Br5 Cs3 Li2 (space group Imm2) by PET-OMAD-S (machine-learned potential) -> lowest zone-centre optic mode frequency (negative when imaginary) 29.24 cm-1
Ag1 Cu1 O4 S1 (space group I-4) by MACE-MPA-0 (machine-learned potential) -> lowest zone-centre optic mode frequency (negative when imaginary) -58.61 cm-1
Cd3 Hg2 S4 Te1 (space group Imm2), at 2 GPa by Stillinger-Weber (force field) -> lowest zone-centre optic mode frequency (negative when imaginary) 44.55 cm-1
B1 zinc monoxide, -1% uniaxial strain along [001] by PET-OMat-S (machine-learned potential) -> lowest zone-centre optic mode frequency (negative when imaginary) 196.0 cm-1
CaPdZn6 (space group P4/mmm) by MACE-MPA-0 (machine-learned potential) -> lowest zone-centre optic mode frequency (negative when imaginary) 38.37 cm-1
Cd4 Hg1 Se1 Te4 (space group I-4), +2.4% uniaxial strain along [110] by PET-MAD-S 1.6 (machine-learned potential) -> lowest zone-centre optic mode frequency (negative when imaginary) 32.40 cm-1
Eu2CuZn (space group R3m) by r2SCAN+D3(BJ) -> lowest zone-centre optic mode frequency (negative when imaginary) 58.69 cm-1
Al1 Ta8 (space group I4/mmm), +0.5% biaxial strain in the (001) plane by PET-OMAD-S (machine-learned potential) -> lowest zone-centre optic mode frequency (negative when imaginary) 52.57 cm-1
Ge1 Si4 Sn3 (space group P2), -1.2% uniaxial strain along [001] by PET-MAD-S 1.6 (machine-learned potential) -> lowest zone-centre optic mode frequency (negative when imaginary) 60.30 cm-1
Ag1 Li1 S1 (space group Cmme) by PET-OMat-S+D3(BJ) (machine-learned potential) -> lowest zone-centre optic mode frequency (negative when imaginary) 53.82 cm-1
SnNbAsO6 (space group P312) by MACE-MPA-0 (machine-learned potential) -> lowest zone-centre optic mode frequency (negative when imaginary) -161.7 cm-1
Ca1 La2 Zn1 (space group P4/mmm), -0.8% biaxial strain in the (100) plane by PET-OMat-S (machine-learned potential) -> lowest zone-centre optic mode frequency (negative when imaginary) 72.36 cm-1
Cu1 Ge1 Sb1 Te1 (space group R3m), +3.6% shear strain between [0001] and [11-20] by PET-OMAD-S (machine-learned potential) -> lowest zone-centre optic mode frequency (negative when imaginary) 34.71 cm-1
Mo2 Nb4 W3 (space group P-3m1) by MACE-MPA-0 (machine-learned potential) -> lowest zone-centre optic mode frequency (negative when imaginary) 110.2 cm-1
Bi1 Ge2 Sb1 Se5 (space group Cm) by DFT (PBEsol) -> lowest zone-centre optic mode frequency (negative when imaginary) -37.82 cm-1
TaNbMo4 (space group P-3m1) by DFT (r2SCAN) -> lowest zone-centre optic mode frequency (negative when imaginary) 160.7 cm-1
C1 Ti2 Zr1 (space group P63/mmc) by DFT (PBEsol) -> lowest zone-centre optic mode frequency (negative when imaginary) 20.86 cm-1
LiYPdSi (space group F-43m) by DFT (PBEsol) -> lowest zone-centre optic mode frequency (negative when imaginary) 160.6 cm-1, signed birefringence (nε − nω) 0.000
Ga4AlBN6 (space group R3), +2% uniaxial strain along [0001] by DFT (PBEsol) -> lowest zone-centre optic mode frequency (negative when imaginary) 158.6 cm-1, average ε∞ 5.660, directionally averaged long-wavelength refractive index 2.379, signed birefringence (nε − nω) 0.098
anatase hafnium dioxide, -2% uniaxial strain along [001] by DFT (PBEsol) -> lowest zone-centre optic mode frequency (negative when imaginary) 117.2 cm-1, mean phonon thermal conductivity κph at a temperature of 300 K 18.19 W/mK, basal-plane (⊥ c) lattice thermal conductivity at T = 300 K 22.66 W/mK, c-axis phonon thermal conductivity κph at T = 300 K 9.263 W/mK, average κL at 300 K (isotopically pure) 18.27 W/mK [observed: unstrained HfO2 (monoclinic, P21/c): thermal conductivity = 1.14 W/(m K), thermal conductivity = 1.67 W/(m K) (311 K); unstrained HfO2 (phase not stated): thermal conductivity = 1.14 W/(m K) (298 to 698 K)]
Al1 As1 Ga1 In2 Sb3 (space group P1), +1% biaxial strain in the (001) plane by DFT (PBEsol) -> lowest zone-centre optic mode frequency (negative when imaginary) 46.66 cm-1
10H-zinc(II) sulfide, +0.75% biaxial strain in the (11-20) plane by DFT (PBEsol) -> lowest zone-centre optic mode frequency (negative when imaginary) 27.18 cm-1, average ε∞ 6.088, directionally averaged long-wavelength refractive index 2.467 [observed: unstrained ZnS (phase not stated): refractive index = 2.37 (bulk value); unstrained ZnS (zinc blende, F-43m): electronic permittivity = 5.1]
CoGaS (space group Pmn21), on the lattice of IrGaS by DFT (PBEsol) -> lowest zone-centre optic mode frequency (negative when imaginary) 65.51 cm-1
Cd2 Se1 Te1 (space group P3m1) by Stillinger-Weber (force field) -> lowest zone-centre optic mode frequency (negative when imaginary) 28.78 cm-1